{"formula": "AlInSi2O7", "sg": "C2", "xc": "DFT-r2SCAN", "volume [Å³/atom]": 11}